DFT results

[rSCAN] HfZrCr4N6 [P3m1], on the lattice of HfZrTi4N6 (remark: doubtful): electronic density of states near the Fermi level (within about 0.4 eV) = 0.822 states/eV per atom
[DFT (PBEsol)] tetragonal V2Al5 [P4/mbm, tetragonal], uniaxial [100] strain of +1%, laterally clamped: electronic density of states near the Fermi level (within about 0.4 eV) = 0.609 states/eV per atom, strain energy = 1.156 meV/atom, σ_uniaxial (tensile > 0) = 2.321 GPa
[LAK] tetragonal Mn2GaAlSn2 [P4mm, tetragonal], ferromagnetic (001) sheets with alternating magnetization: electronic density of states near the Fermi level (within about 0.4 eV) = 0.445 states/eV per atom, largest on-site spin moment = 3.418 μB
[DFT (PBEsol)] tetragonal HfZr2NbO8 [I-4, tetragonal] (remark: doubtful): electronic density of states near the Fermi level (within about 0.4 eV) = 0.328 states/eV per atom
[DFT (PBEsol)] orthorhombic Sr3Ru2SnO9 [Cmmm, orthorhombic], ε_biax = +1.5% in the (001) plane: electronic density of states near the Fermi level (within about 0.4 eV) = 0.382 states/eV per atom, spin polarization near the Fermi level = -11.68 %, largest on-site spin moment = 1.282 μB
[AM05] Li13Sn5 [P-3m1], at 9 GPa: electronic density of states near the Fermi level (within about 0.4 eV) = 0.165 states/eV per atom
[DFT (PBE)] monoclinic AgAlSe2 [Pm, monoclinic] (remark: doubtful: the average over energy may be far from the value at the Fermi level itself, and can even change the other way): electronic density of states near the Fermi level (within about 0.4 eV) = 0.390 states/eV per atom
[r2SCAN+D3(BJ)] hexagonal Nb3AlC2 [P6_3/mmc, hexagonal], +2% (0001) biaxial strain, out-of-plane dimension fixed: electronic density of states near the Fermi level (within about 0.4 eV) = 0.324 states/eV per atom
[DFT (PBEsol)] AgAlTe2 [Pm], -1.5% uniaxial strain along [100] (remark: doubtful: the average over energy may be far from the value at the Fermi level itself, and can even change the other way): electronic density of states near the Fermi level (within about 0.4 eV) = 0.456 states/eV per atom
[DFT (PBEsol)] NbW2MoSe8 [P3m1]: electronic density of states near the Fermi level (within about 0.4 eV) = 0.218 states/eV per atom
[DFT (r2SCAN)] HfZr2TiN4 [Imma], Imma order with 62% unlike pairs: electronic density of states near the Fermi level (within about 0.4 eV) = 0.374 states/eV per atom
[rev-vdW-DF2] trigonal WTi3Se3Te5 [P3m1, trigonal], lattice fixed to that of WMo3Se3Te5: electronic density of states near the Fermi level (within about 0.4 eV) = 0.646 states/eV per atom
[DFT-LDA] PtSb2 [P31m], on the lattice of PtBi2: electronic density of states near the Fermi level (within about 0.4 eV) = 0.436 states/eV per atom
[DFT (r2SCAN)] trigonal K4Ga4SSe7 [P3m1, trigonal], at 2 GPa: electronic density of states near the Fermi level (within about 0.4 eV) = 0.829 states/eV per atom
[rev-vdW-DF2] orthorhombic MoPt2Si3 [Pmc2_1, orthorhombic]: electronic density of states near the Fermi level (within about 0.4 eV) = 0.221 states/eV per atom
[DFT (PBE)] Ag8Cu7Al [P3m1], -0.75% uniaxial strain along [11-20] (remark: doubtful): electronic density of states near the Fermi level (within about 0.4 eV) = 0.291 states/eV per atom